Simulation summary

* tetragonal Mg4Sc6HfZr in I4/mmm: r2SCAN V/N 24 A^3/atom